Calculated properties

Q: What does PBEsol give for a (100)-oriented BaRh2GeP surface (space group I4mm) (6.0 Å film)?
A: The surface energy is 1.36 J/m².

Task: estimate the r2SCAN result for a (001)-oriented Ag4Cu surface (space group C2/c) (6.9 Å film).
Answer: surface energy 0.95 J/m²

Task: estimate the PET-OMat-S (machine-learned potential) result for a (110)-oriented Y2Cu2Ga surface (space group Cmmm) (11.6 Å film).
Answer: surface energy 1.18 J/m²

Q: What does LDA give for a (100)-oriented InAl2NP2 surface (space group I-4m2) (9.4 Å film) (remark: doubtful: it includes the strain energy of another functional's geometry)?
A: The surface energy is 0.83 J/m².

Q: What does LDA give for a (110)-oriented MoNi2Cu surface (space group P4/mmm) (3.7 Å film) (remark: doubtful: it includes the strain energy of another functional's geometry)?
A: The surface energy is 2.76 J/m².

Task: estimate the PET-OMAD-S (machine-learned potential) result for a (001)-oriented rocksalt YSe surface (space group Fm-3m) (11.4 Å film).
Answer: surface energy 0.49 J/m²

Task: estimate the PBEsol result for a (010)-oriented NiAs-type IrSn surface (space group P6_3/mmc) (10.3 Å film).
Answer: surface energy 1.37 J/m²

Q: What does N12 give for a (100)-oriented Ni4Cu3Al surface (space group I4/mmm) (9.0 Å film) (remark: doubtful: it includes the strain energy of another functional's geometry)?
A: The surface energy is 2.03 J/m².

Task: estimate the SevenNet-l3i5 (machine-learned potential) result for a (110)-oriented ZrNi2Sn surface (space group Fm-3m) (8.8 Å film).
Answer: surface energy 1.17 J/m²

Task: estimate the HSE06 result for a (100)-oriented MgHg2Zn2Te5 surface (space group I-4m2) (4.5 Å film).
Answer: surface energy 0.17 J/m²

Q: What does SG4 give for a (101)-oriented Zr4CoPd surface (space group P4/mcc) (4.1 Å film) (remark: doubtful: it includes the strain energy of another functional's geometry)?
A: The surface energy is 1.93 J/m².

Q: What does HSE06 give for a (110)-oriented Ti5Pd3 surface (space group P4/mmm) (10.2 Å film) (remark: doubtful: it includes the strain energy of another functional's geometry)?
A: The surface energy is 1.98 J/m².

Q: What does PBEsol give for the (001) surface of Pt3Ge2Si2 (space group C2/m) (5.0 Å film)?
A: The surface energy is 1.16 J/m².

Task: estimate the Tersoff (force field) result for a (110)-oriented Si2C surface (space group I4_1/amd) (8.0 Å film).
Answer: surface energy 2.62 J/m²

Q: What does PBEsol give for a (001)-oriented PoSe3 surface (space group Im-3m) (8.8 Å film)?
A: The surface energy is 0.28 J/m².

Q: What does PET-OMAD-S (machine-learned potential) give for a (100)-oriented CaRhGeSi2 surface (space group I4mm) (4.2 Å film)?
A: The surface energy is 1.09 J/m².

Task: estimate the PET-OMAD-S (machine-learned potential) result for a (010)-oriented WGeAs surface (space group C2/m) (9.8 Å film).
Answer: surface energy 1.82 J/m²

Q: What does r2SCAN give for the (110) surface of HfGe2 (space group Cmcm) (7.3 Å film)?
A: The surface energy is 1.61 J/m².

Q: What does rigid-ion Morse (force field) give for the (010) surface of ScAlO3 (space group P21/m) (11.3 Å film)?
A: The surface energy is 1.92 J/m².

Task: estimate the r2SCAN result for a (11-20)-oriented NiAgCu4Al2 surface (space group R3m) (8.3 Å film).
Answer: surface energy 1.44 J/m²

Task: estimate the PET-MAD-S 1.6 (machine-learned potential) result for a (110)-oriented V3Au2 surface (space group I4/mmm) (8.6 Å film).
Answer: surface energy 1.78 J/m²

Q: What does HSE06 give for a (010)-oriented Ba2CaMoO6 surface (space group C2/m) (11.7 Å film) (remark: doubtful: it includes the strain energy of another functional's geometry)?
A: The surface energy is 0.91 J/m².

Q: What does PBEsol give for a (010)-oriented HfZr3Nb surface (space group P-1) (21.0 Å film)?
A: The surface energy is 1.72 J/m².

Task: estimate the MACE-MPA-0 (machine-learned potential) result for a (010)-oriented Zr2Ta3Ge4 surface (space group P2_1/c) (13.9 Å film).
Answer: surface energy 2.01 J/m²